Simulation summary

Formula & Symmetry & System & Functional & Sharvin conductance per unit area through the (001) plane [×10¹⁵ S/m²] & Sharvin conductance per unit area through the (110) plane [×10¹⁵ S/m²] & Sharvin conductance per unit area through the (111) plane [×10¹⁵ S/m²] \\
\hline
half-Heusler PtMgSb & #216 & crystal structure from r2SCAN & r2SCAN+SOC & 0.578 & 0.590 & 0.623 \\